First-principles data

compound & symmetry & case & method & remark & result \\
\hline
Mg$_{2}$Cd$_{3}$Se$_{5}$ & I$\bar{4}$m2, no. 119 & Cd self-interstitial, defect formation energy minimized over growth conditions & r2SCAN+rVV10 with HSE06 band edges & further charges may be stable & formation energy for E$_{F}$ in the middle of the band gap 0.69 eV \\
Ba$_{5}$TaN$_{4}$F$_{2}$ & Amm2, no. 38 & - & DFT-r2SCAN & - & V/N 22 A^3/atom \\
Ba$_{4}$AgIn$_{2}$ & I4/mmm, no. 139 & - & DFT-r2SCAN & - & plasma energy 2.54 eV; Fermi-surface rms average of v$_{F}$ 3.76 ×10⁵ m/s; figure of merit ρ$_{0λ}$ 31.1 ×10⁻¹⁶ Ω m²; minimum plasma frequency 2.44 eV; max. plasma freq. 2.58 eV; product of bulk resistivity and mean free path (ρ$_{0λ}$) along the optimal axis 30.2 ×10⁻¹⁶ Ω m² \\
orthorhombic MgTi$_{2}$O$_{5}$(001)/cubic Sc$_{4}$C$_{3}$(110) interface & - & - & r2SCAN+rVV10 & - & work of separation W$_{sep}$ 2.21 J/m^2 \\
Mg5PdAu2In2 & P4/mbm & - & DFT-r2SCAN & - & absolute value of the nuclear quadrupole coupling constant of gold 94.0 MHz; highest zero-field quadrupole resonance frequency of the Au nuclei 54.2 MHz \\
Ti$_{3}$SnO$_{8}$ & Immm, no. 71 & neutral Ti vacancy, lattice site 2a (0 0 0), μ_Ti at the Ti-rich limit & DFT-r2SCAN & - & formation energy 14.0 eV \\
double perovskite Ba2YSbO6 & Fm-3m & W on Sb's site, in the growth that favours it most & r2SCAN with HSE06 band edges & further charges may be stable & E$_{form}$ at the VBM (q = +1) -3.32 eV; E$_{form}$ at the VBM (q = 0) 0.78 eV; E$_{form}$ at the VBM (q = -1) 5.39 eV \\
Pt2CdSi & Pmmn & - & DFT-r2SCAN & - & EFG tensor eigenvalue V$_{zz}$ for Pt -31.2 ×10²¹ V/m²; η$_{Q}$(Pt) 0.42 \\
cesium hydroxide & Pnma, no. 62 & electrons in the conduction band & HSE06 + SOC & - & peak thermoelectric power factor per relaxation time at 300 K 6.1 ×10¹⁰ W/(m K² s); peak thermoelectric power factor per relaxation time at 600 K 19 ×10¹⁰ W/(m K² s); peak thermoelectric power factor per relaxation time at 900 K 34 ×10¹⁰ W/(m K² s) \\
beta-gallium(II) sulfide & P6$_{3}$/mmc, no. 194 & valence-band holes & HSE06 + SOC & - & Seebeck coefficient S at T = 900 K and doping concentration 1e+21 cm⁻³ 82 μV/K \\
WO(P$_{2}$O$_{7}$) & C2/m, no. 12 & Cu interstitial & r2SCAN+rVV10 with HSE06 band edges & further charges may be stable & (2+/3+) CTL above the VBM 0.33 eV; (2+/3+) CTL below the CBM 3.26 eV \\
chalcopyrite BeSnAs$_{2}$ & - & As vacancy & DD-RSH-CAM & - & (0/+) CTL above the VBM 0.36 eV; (0/+) CTL below the CBM 0.97 eV; (-/0) CTL above the VBM 0.75 eV; (-/0) CTL below the CBM 0.58 eV \\
Gd2YMg3AgAu2 & Amm2 & - & DFT-r2SCAN & - & EFG tensor eigenvalue V$_{zz}$ for Au 20.3 ×10²¹ V/m²; η$_{Q}$(Au) 0.07; absolute value of the nuclear quadrupole coupling constant of gold 269 MHz; highest zero-field quadrupole resonance frequency of the Au nuclei 135 MHz \\
La$_{2}$Ir$_{2}$Ga & Immm, no. 71 & - & DFT-r2SCAN & - & absolute value of the nuclear quadrupole coupling constant of iridium 716 MHz; highest zero-field quadrupole resonance frequency of the Ir nuclei 386 MHz \\
Ba5Bi2P & Pnma & - & r2SCAN+rVV10 & - & formation energy from the elements -1.2 eV atom⁻¹ \\
Co$_{2}$Ni$_{3}$Pt$_{3}$ & Pmmm, no. 47 & - & DFT-r2SCAN & - & EFG tensor eigenvalue V$_{zz}$ for Co -2.97 ×10²¹ V/m²; η$_{Q}$(Co) 0.82; absolute value of the nuclear quadrupole coupling constant of cobalt 30.2 MHz; highest zero-field quadrupole resonance frequency of the Co nuclei 6.01 MHz \\
SrInIrO$_{6}$ & P$\bar{3}$1c, no. 163 & - & DFT-r2SCAN & - & T$_{CW}$ 99 K \\
CaCoO(AsO$_{4}$) & P2$_{1}$2$_{1}$2$_{1}$, no. 19 & - & r2SCAN+U & - & hull distance 47 meV/atom; crystallographic density D$_{x}$ 4.30 g/cm³ \\
Al$_{17}$O$_{21}$N$_{3}$ & P1, no. 1 & Fe dopant on an Al site, 1a site at (0.0, 1.0, 0.51) & r2SCAN with HSE06 band edges & - & (0/+) CTL above the VBM 0.60 eV; (2-/-) CTL below the CBM 0.27 eV \\
NbMnNiIr & Pmmm, no. 47 & - & DFT-r2SCAN & - & η$_{Q}$(Ni) 0.15 \\
YAsSe & I4/mmm, no. 139 & - & DFT-r2SCAN & - & visible light transmittance of a 10 nm film 59 % \\
Ca$_{3}$CuAu & C2/m, no. 12 & - & DFT-r2SCAN & - & EFG tensor eigenvalue V$_{zz}$ for Au -14.0 ×10²¹ V/m²; η$_{Q}$(Au) 0.20 \\
Ba$_{4}$Sn$_{3}$O$_{10}$ & I4/mmm, no. 139 & Sn self-interstitial, defect formation energy minimized over growth conditions & r2SCAN with HSE06 band edges & further charges may be stable & formation energy for E$_{F}$ in the middle of the band gap 1.88 eV \\
MnTeSe4 & C2/m & - & r2SCAN + SOC & - & hardness parameter κ 3.62 \\
RhIrZn4Ge2 & P-6m2 & 193Ir Mössbauer spectrum & DFT-r2SCAN & - & Ir quadrupole splitting -0.80 mm/s; EFG tensor eigenvalue V$_{zz}$ for Ir -5.20 ×10²¹ V/m²; η$_{Q}$(Ir) 0.00 \\
Rb$_{6}$I$_{5}$ & C2/m, no. 12 & - & DFT-HSE06 & - & calculated band gap 0.6 eV \\
BaIrSb$_{2}$ & R$\bar{3}$m, no. 166 & - & r2SCAN+rVV10 & - & absolute value of the nuclear quadrupole coupling constant of iridium 132 MHz; highest zero-field quadrupole resonance frequency of the Ir nuclei 65.8 MHz \\
L-Mg$_{2}$NF & - & vanadium dopant on a Mg site, defect formation energy minimized over growth conditions & r2SCAN with HSE06 band edges & - & E$_{form}$ at the VBM (q = +1) 0.07 eV \\
MoCr$_{2}$Pt$_{8}$ & C2/m, no. 12 & - & DFT-r2SCAN & - & η$_{Q}$(Mo) 0.35; η$_{Q}$(Cr) 0.45 \\
MgPt$_{3}$O$_{6}$ & Cmmm, no. 65 & - & DFT-r2SCAN & - & conduction-band polaron mass 2.3 m_0; polaron effective mass m$_{p}$* (holes) 1.1 m_0 \\
Ba$_{6}$Mn$_{5}$O$_{16}$ & Cmce, no. 64 & - & DFT-r2SCAN & - & T$_{CW}$ -279 K; energy span of the magnon dispersion 55 meV; highest magnon speed 12 km/s; slowest magnon speed 3.6 km/s \\
GdTbZn$_{2}$As$_{2}$O$_{2}$ & P4mm, no. 99 & - & r2SCAN shifted to the HSE06 gap & 4f levels left out & direct-transition absorption onset at α = 10 × 10⁴ cm⁻¹ 3.03 eV \\